Calculations on one C atom on free-standing pristine monolayer 1H-WS2 with RPBE-D3(0) on r²SCAN+rVV10 geometries (remark: barely checked against measurements; a lower state that displaces an atom of the sheet isn't counted) yield an energy released on binding the free atom at its most stable site of 2.49 eV. Calculations on an O atom (bonded to 2 In and 2 Zn; 3.13 Å from the defect) at an O vacancy holding one H (charge +1; as H on metal; the missing O was bonded to 3 In; nearest metals In at 1.7 Å, In at 2.0 Å, In at 3.3 Å, Zn at 3.5 Å and In at 3.6 Å) in amorphous indium-zinc oxide (2:1 In:Zn) with LAK on r²SCAN geometries (remark: such values missed their lab check; a learned potential made the glass; includes a lasting rearrangement of the glass) yield a C_Q (e²qQ/h) of ¹⁷O of -2.25 MHz. With LC-ωPBE-D3(BJ)/SMD//B3LYP-D4, we obtain for H₃PO₄-induced splitting of Zr(OH)₃-OZr(OH)₃ (ZrO₂ model cluster) at its Zr–O bond under aqueous conditions (with 4 extra explicit water molecules and 1 M etchant, route where the new group first attaches to the metal) (remark: this method missed its lab check; in ωB97M-V/SMD it lies below a neighboring minimum, so is no barrier from that side; includes the metal's uptake of water; the metal may hold too few waters; forms with a further bridge, which can be much lower, were left out) a ΔG‡(TS2, H transfer) measured from the separated reactants at 25 °C of -113.4 kJ/mol. Calculations on N replacing O near the interface between an Al₂O₃ overlayer and Al₀.₂₅Ga₀.₇₅N(0001) (1.0 Å into amorphous Al₂O₃ from interface 1, Ga face (0001) of Al₀.₂₅Ga₀.₇₅N against Al₂O₃, site bonded to 2 Al + 1 Ga) with r2SCAN (remark: one site in one model; a metastable level in HSE06; the glass itself may hold the carrier; includes a wider rearrangement of the stack; not converged with the cell's size; the same calculation in HSE06 missed its lab check) yield a defect transition level (+2/+1) above E_V of Al₀.₂₅Ga₀.₇₅N of 0.91 eV. Calculations on the elementary step SiH₂Cl₂* → SiH₂Cl* + Cl* on NiSi(111) (Ni/Si termination, CO precoverage 8.6 nm⁻²) (simulation cell of 1.16 nm² in the surface plane) with rev-vdW-DF2 (remark: this method missed its lab check on clean surfaces' barriers; the barrier may be too high, as the path starts above the reactants' lowest state; the layer rearranges into a higher form than its reference, and a lower one may exist; the clean surface's value is doubtful; it binds differently on the clean surface) yield an E_TS(covered) − E_TS(clean), both relative to the gas phase of 2.66 eV. Calculations on gallium substituting for silicon neighboring fluorine substituting for carbon (Ga_Si–F_C) in 4H-SiC (P6₃mc) (4H polytype, charge +1, spin 1/2, on the hexagonal site of Si and the quasi-cubic site of C, about C1 symmetry, nucleus: Si with 4 C at 1.87 to 1.90 Å, 2.92 Å from the atom with the most spin) with DD-PBE0 on HSE06 geometries (remark: this charge is never the stable one) yield a N↑ − N↓ in the atom's Voronoi cell of 0.023 electrons. Calculations on a vacuum-separated HfO₂ (101) slab containing 5 cation planes and constructed from the tetragonal structure (space group P42/nmc) (hkl for a 3.6 × 3.6 × 5.2 Å cell, 4 O_ads (peroxo) per 45 Å² cell per side) with one-shot HSE06 on r²SCAN+rVV10 orbitals and geometries (remark: not checked against measurements; it may have no barrier to the lower form; only metastable; the k-mesh can miss a band edge) yield an energy from the valence band maximum to the vacuum level (average of both surfaces) of 8.62 eV and a χ (mean of both faces) of 3.53 eV. Calculations on the first transition state in the aqueous cleavage of the B-O bond of B(OH)2-OSi(OH)3 (a cluster model of borosilicate glass) by HF2⁻ (2 further explicit waters, etchant at 1 mol/L, associative path; at this point: B-F forms) with ωB97M-V/SMD//B3LYP-D4 yield a Wiberg bond order between the central B and the leaving O of 0.85, a partial charge on the central B from IAO population analysis of 0.92 e, an IAO charge on the leaving O of -0.90 e and a B-F Wiberg bond order (forming bond) of 0.29. With ωB97M-V/SMD//B3LYP-D4, we obtain for the aqueous cleavage of the Si-H bond of SiH-H on an edge of a ten-atom cage cut from silicon and capped with H, as on a (100) face (a cluster model of silicon) by HF2⁻ with NH4⁺ (1 M pre-complexed etchant, +3 explicit H2O, associative route) (remark: this method missed its lab check) a Gibbs free energy barrier at 25 °C (largest rise from the reactants or any preceding minimum) of 84.2 kJ/mol and a per-bond log10 TST rate (rate in s⁻¹) for 1 M preassociated etchant at T = 25 °C of -2.0. With transition-state theory with Eckart tunneling on PBE0-D3(BJ)//ωB97X-D3(BJ), we obtain for the gas-phase abstraction channel Co(tmeda)Cl₂ + O → Co(CH₃N(CH₂)CH₂CH₂N(CH₃)CH₃)Cl₂ + OH (tmeda: tetramethylethylenediamine) (remark: not checked against measurements; a far lower saddle may exist; overstated, as the saddle lies below the reactants; the pair may be trapped as a complex) a log10 of the second-order rate constant (cm^3 molecule^-1 s^-1) for the S = 3/2 pathway at 100 °C in the infinite-pressure limit of -9.2, a log10 of the second-order rate constant (cm^3 molecule^-1 s^-1) for the S = 3/2 pathway at 200 °C in the infinite-pressure limit of -9.2, a log10 of the second-order rate constant (cm^3 molecule^-1 s^-1) for the S = 3/2 pathway at 300 °C in the infinite-pressure limit of -9.2 and a log10 of the second-order rate constant (cm^3 molecule^-1 s^-1) for the S = 3/2 pathway at 400 °C in the infinite-pressure limit of -9.1. With RPBE on r²SCAN geometries, we obtain for Be migration by the vacancy mechanism in MoP (P-6m2) (on Mo's site, paired with a vacancy of Mo) (remark: the same calculation in r2SCAN missed its lab check; a structure wasn't relaxed in its final electronic state; an upper bound) an activation energy of diffusion at a fixed vacancy concentration of 3.44 eV. Calculations on the ligand transfer O* + MoF6 → O-MoF5* + F*, which hands F to a top Ti atom (originally bonded to 5 O) on adsorbate-free rutile-type TiO₂(110) (lateral cell area of 1.15 nm²) with RPBE//r²SCAN+rVV10 (remark: not checked against measurements; sensitive to the slab's thickness) yield a ΔE from the separated reactants to the product of -0.59 eV and a ΔE_rxn (separated reactants → product, most favourable site found) of -0.66 eV.